Calculated properties

Crystal  System  Functional  ¹⁴N isotropic hyperfine coupling constant [MHz]  Axial part b of the ¹⁴N hyperfine interaction (A∥ = a_iso + 2b) [MHz]  ¹⁴N NQCC [MHz]  ∫(ρ↑ − ρ↓) dV over the atom's Voronoi cell [electrons]
aluminum nitride (AlN)  Os dopant on an Al site, charge -1, spin 1, about C3v symmetry, nucleus: N with 3 Al at 1.87 Å and 1 Os at 2.17 Å, 2.17 Å from the atom with the most spin  DD-PBE0 on HSE06 geometries  -1.07  -0.47  1.94  0.028